DFT results

PBEsol + dilute-defect thermodynamics run on Pt2Al3 (P-3m1, #164), Pt antisite on the Al site, the 1a Al site (remark: not checked against measurements) finished: effective formation energy at low temperature (stoichiometric crystal) = 2.85 eV
r²SCAN run on 4H-SiC (P63mc), interstitial C next to interstitial O, 4H polytype, charge +1, Cs symmetry, local vibrational mode: the highest of 4, mainly a stretch of C-C finished: isotope shift of the harmonic wavenumber (¹³C in place of ¹²C at the defect's C) = -39.3 cm-1, isotope shift of the harmonic wavenumber (¹⁸O in place of ¹⁶O at the defect's O) = -1.5 cm-1, isotope shift of the harmonic wavenumber (¹³C in place of ¹²C at a C 1.43 Å from the defect's C) = -12.6 cm-1
transition-state theory on r2SCAN+rVV10 run on pristine W(110), reaction Hf(NMe2)4 → C8H23HfN4* + H* (by C-H scission; Hf(NMe2)4 = tetrakis(dimethylamido)hafnium) at a full inhibitor layer of hexamethyldisilazane (bound by SiMe3(NHSiMe3) → Si2C6H18N* + ½ H2; 2.0 per nm²), less one molecule per cell,, 1.48 nm² cell, gas at 10 Pa (remark: not checked against measurements; other bonds change too; with estimated vibrations) finished: log10 of the reverse rate constant in s⁻¹ (250 °C) = 0.6, log10 of the reaction probability per collision (250 °C) = 0.0
PBEsol run on TiO2:Be (anatase, 1 Be_Ti and 1 Be_int in 16 formula units), lowest arrangement found, stress-free, space group P1, the ideal anatase cell's axes a ≤ b (remark: not checked against measurements; the cell is polar, so this may be a frozen ferroelectric's response; includes local shifts around the defects) finished: ionic polarization from formal charges = 12.3 μC/cm²